We ran HSE06 hybrid DFT on Y_Al–V_Al in sapphire (Al2O3) (charge 0, spin 1/2, about C1 symmetry, nucleus: Al with 6 O at 1.82 to 2.00 Å, 1.87 Å from the atom with the most spin) (remark: a lower, rearranged state exists; the isotropic part lacks core polarization) and found that its isotropic ²⁷Al hyperfine coupling a is -24.1 MHz and its axial ²⁷Al hyperfine coupling b (A∥ = a + 2b) is 1.25 MHz.